| Formula | Symmetry | System | Method | Remark | Result |
|---|---|---|---|---|---|
| bixbyite In2O3 | - | As incorporated on the O sublattice, 1×10²⁰ cm⁻³ defects in the +3 charge state, As displaced on relaxation into an interstitial–vacancy-like pair, without phonon–carrier scattering | r²SCAN + T-matrix and Boltzmann transport | this method missed its lab check on dopants that give free carriers; the defect's scattering is probably a little low | mean defect-induced phonon scattering rate at 0.5 THz 0.32 ns⁻¹; mean defect-induced phonon scattering rate at 1 THz 7.6 ns⁻¹; mean defect-induced phonon scattering rate at 1.5 THz 120 ns⁻¹; mean defect-induced phonon scattering rate at 2 THz 150 ns⁻¹; mean defect-induced phonon scattering rate at 3 THz 180 ns⁻¹; mean defect-induced phonon scattering rate at 4 THz 160 ns⁻¹ |
| a-SiO2 (normal density, bond-switching model) | - | one HF molecule, energetically preferred site in one glass model, centered 2.49 Å from the nearest atom of the unperturbed network, closest approach H–O at 1.62 Å | r²SCAN on r²SCAN+rVV10 geometries | not checked against measurements; the glass is a bond-switching model | solution energy E_sol (gas-phase reference, negative = bound) -0.43 eV |
| O migration in bulk fcc Ag | - | - | RPBE | the same calculation in r2SCAN missed its lab check | activation energy for diffusion (including any defect formation energy) 0.36 eV |
| cubic ordered ZnSe0.25S0.75 | P-43m | Cu incorporated on the Zn sublattice, ordered phase of the alloy | HSE06 | a further charge may be stable; this method missed its lab check | most positive stable charge 0.00 e; lowest thermodynamically stable charge state -1 e |
| solid InF3 | R-3c | etch reaction InF3(s) + 3 Hacnac(g) → In(acnac)3(g) + 3 HF(g) (acnac = 4-iminopent-2-en-2-olate) | RPBE//r²SCAN+rVV10 | only r2SCAN+rVV10 has a lab check's verdict | overall reaction energy per removed atom 1.80 eV |
| Si | - | Co interstitial, charge 0, spin 1/2, about D3d symmetry, nucleus: Si with 4 Si at 2.36 to 2.37 Å, 3.52 Å from the atom with the most spin, mean of 2 alike | r²SCAN on HSE06 geometries | not HSE06's ground state | site spin magnetisation (Voronoi-cell integration) 0.002 electrons |
| indium zinc oxide (amorphous, 2 In per 1 Zn) | - | Zn atom (neighbours O at 1.89, 1.96 and 1.97 Å; H at 1.73 Å; nearest metal In at 2.98 Å; 1.73 Å from the defect) at interstitial H (charge -1; as H on metal; nearest metals Zn at 1.7 Å, In at 2.1 Å, In at 2.2 Å, In at 3.0 Å and In at 3.0 Å) | LAK on r²SCAN geometries | such values missed their lab check; a learned potential made the glass; usually not the lowest form at this charge | ⁶⁷Zn NMR quadrupolar coupling parameter C_Q 20.8 MHz; electric-field-gradient (EFG) asymmetry η 0.48 |
| aqueous Ge(OH)-OGeOH + H3PO4 reaction (Ge–O cleavage, GeO cluster model) | - | 3 additional explicit water molecules, 1 M etchant, associative mechanism | PBE0-D3(BJ)/SMD//B3LYP-D4 | this method missed its lab check; no saddle was found, so a constrained structure stands in for it | ΔG_TS1 relative to the sum of the isolated reactants (Ge–O bond making, T = 25 °C) 10.4 kJ mol⁻¹; Gibbs energy of the third transition state relative to the separated reactants (Ge-O forms and Ge-O breaks, 25 °C) -2.0 kJ/mol |
| gas-phase dissociative electron attachment e⁻ + YH(NEtMe)2 → Y(NEtMe)2 + H⁻ | - | - | B2GP-PLYP-D3(BJ)//ωB97X-D3(BJ) | not checked against measurements | thermochemical threshold E_th(0 K) 2.47 eV |
| hydroxylated β-Ga2O3 substrate, (010) face, OH site density 5.8 nm^-2 (terminal) and 5.8 nm^-2 (bridging) | - | reaction OH* + N2H4 → NHNH2* + H2O (surface group's replacement), periodic surface cell, 1.37 nm² | transition-state theory on r²SCAN+rVV10 | not checked against measurements; the barrier may be largely the molecule's release from another site; the products lie above the transition state | log10 of the reaction rate per free site in s⁻¹ from the gas at 1 Torr and 400 °C 3.9; lg(k/s⁻¹), adsorbed state → TS, at 100 °C -1.3; lg(k/s⁻¹), adsorbed state → TS, at 200 °C 1.6; lg(k/s⁻¹), adsorbed state → TS, at 300 °C 3.5; lg(k/s⁻¹), adsorbed state → TS, at 400 °C 4.9 |
| bare monoclinic HfO2(-111) | - | band of the Hf-Cl stretch of Cl bonded to Hf (one mode per cell) at the reacting site after the step HfCl3* → HfCl2* + Cl* (earlier: HfCl4 dissociates at its bond to Cl), 1.3 nm² cell | rev-vdW-DF2 | the product may have lower forms | average length of the stretching bonds 2.339 Å |
| clean (110)-oriented tungsten surface | - | one impact of a neutral 50 eV Ar atom, normal incidence, impact parameters 1.57 and 1.69 Å to two top-layer W atoms, slab at 0 K, depth measured from the topmost host atom, positive inward | r²SCAN molecular dynamics | one trajectory, not a mean | projectile kinetic energy E_k at time 0.8 fs 50.01 eV; projectile kinetic energy E_k at time 5 fs 49.93 eV; projectile kinetic energy E_k at time 9.2 fs 49.49 eV; projectile kinetic energy E_k at time 13.4 fs 48.14 eV; projectile kinetic energy E_k at time 17.7 fs 44.27 eV; projectile kinetic energy E_k at time 22.4 fs 32.38 eV |